Computed values

| crystal | space group | case | theory | remark | result |
|---|---|---|---|---|---|
| Li₅NaP₂ | P3m1, #156 | +2% biaxial strain parallel to (0001), zero out-of-plane strain | HSE06@PBE | - | theoretical band gap E_g 1.65 eV |
| Ba2FeTaO6 | P4/mmm | - | MACE-MPA-0 (machine-learned potential) | not the ground state | incompressibility 141 GPa |
| wurtzite SnC | P63mc | - | PET-OMAD-S (machine-learned potential) | - | volume per atom 15.9 Å³/atom |
| ThGa2 | I41/amd | +1.6% biaxial strain in the (001) plane | AM05 | - | E(ε) − E(0) 6.216 meV per atom; mean in-plane stress (negative in compression) 2.961 GPa |
| TeSe | P1 | P1 order with 33% unlike pairs | DFT (PBEsol) | - | formation energy from the elements 0.01 eV/atom |
| KTaO3 | Pm-3m | -1.5% uniaxial strain along [111] | DFT (PBE) | - | E(ε) − E(0) 2.430 meV per atom; σ_uniaxial (tensile > 0) -3.820 GPa |
| FeMnNa₂F₆ | C2/m, #12 | - | DFT (PBEsol) | not the ground state; doubtful: it includes the strain energy of another functional's geometry | formation energy from the elements -2.43 eV/atom |
| ZrHf₃N₄ | Cmmm, #65 | biaxially strained by -1.5% in the (001) plane | MACE-MPA-0 (machine-learned potential) | - | E(ε) − E(0) 7.952 meV per atom; mean in-plane stress (negative in compression) -7.420 GPa |